Calculated properties

According to optB88-vdW//rev-vdW-DF2, the reaction cyclo[C(CH2CH3)(SiH)CHCHCHCH]* → (EtCp)* + SiH* on Ni/Si-terminated NiSi(010) (axes b < a < c) (remark: not checked against measurements) has a reaction energy E$_{rxn}$, non-interacting separate adsorbates of -0.37 eV.
According to optB88-vdW//rev-vdW-DF2, the reaction MoF* → Mo* + F* on Mo(110) precovered with 10.7 F per nm² (1.12 nm² cell) (remark: this method puts whole depositions too far uphill; the layer rearranges into a higher form than its reference, and a lower one may exist; the layer has a lower arrangement that the search missed) has a reaction energy E$_{rxn}$, non-interacting separate adsorbates of 0.13 eV.
At the r²SCAN+rVV10//rev-vdW-DF2 level, the dissociation step HCp(ad) → Cp(ad) + H(ad) on the Al/Rh termination of RhAl(110) (remark: not checked against measurements) shows a reaction energy E$_{rxn}$, non-interacting separate adsorbates of 0.06 eV.
At the PBE0-D3(BJ) on r²SCAN+rVV10 geometries level, the reaction Si-O + H2O → Si-OH + H-O of one molecule with one Si-O bond in organosilicate glass (SiCOH) with one methyl group to three Si (modelled as Si30C10O55H30) (at one 1.6 Å bond picked as typical, with the attacked Si bonded to 4 O, and the leaving O to 2 Si at an angle of 145° to the bond) (remark: the same calculation in r2SCAN+rVV10 missed its lab check on reaction energies; the glass is a bond-switching model) shows a Δ$_{r}$E relative to the infinitely separated molecule and glass, negative if exoergic of 0.34 eV.
According to PBE0-D3(BJ) on r²SCAN+rVV10 geometries, the reaction Na-O + H2O → Na-OH + H-O of one molecule with one Na-O bond in glassy Na$_{2}$Si$_{2}$O$_{5}$ (mean over 3 typical bonds) (remark: the same calculation in r2SCAN+rVV10 missed its lab check on reaction energies; a learned potential made the glass; the search is unsure in glasses with a metal; many such bonds gave no path; at some sites the attacked bond doesn't fully break) has a Δ$_{r}$E relative to the infinitely separated molecule and glass, negative if exoergic of 0.37 eV.
According to rev-vdW-DF2, F atom transfer from adsorbed SiF$_{2}$N(CH$_{3}$)$_{2}$ to the Si-terminated (112) surface of tetragonal MoSi$_{2}$, leaving SiFN(CH$_{3}$)$_{2}$* (remark: not checked against measurements; the surface itself rearranges) has a reaction energy E$_{rxn}$, non-interacting separate adsorbates of 0.22 eV.
According to optB88-vdW//rev-vdW-DF2, the reaction H2* + Cl* → HCl* + H* on Si-terminated C54-TiSi2(111) (remark: not checked against measurements) has a reaction energy E$_{rxn}$, non-interacting separate adsorbates of 0.61 eV.
According to rev-vdW-DF2//r²SCAN+rVV10, the reaction C8H18O3P* + H2 → OctPO3H2 + H* at a full inhibitor layer of octylphosphonic acid (bound by OctPO3H2 + OH* → PC8H18O3* + H2O; 0.7 per nm²) on methylated amorphous SiO$_{2}$ with 2.8 × 10¹⁴ Si-CH$_{3}$/cm² and 1.4 × 10¹⁴ OH/cm² (SiOCH model) (1.45 nm² cell) (remark: r2SCAN+rVV10 missed its lab check on layers' densities and losses; one patch of a glass that a learned potential made; the slab may have a lower form) has a reaction energy to the adsorbed products, relative to the separated reactants of 0.89 eV, a reaction energy to the fully separated products, referenced to the separated reactants of 1.59 eV and a desorption energy of the gaseous by-product of 0.69 eV.